Sr9Pb3N2 (P-3m1), (01-11) surface by r²SCAN => surface energy 0.6 J m⁻²
beta-Ag2Se, (012) surface by r²SCAN (remark: perhaps lowered by a distortion) => surface energy 0.3 J m⁻²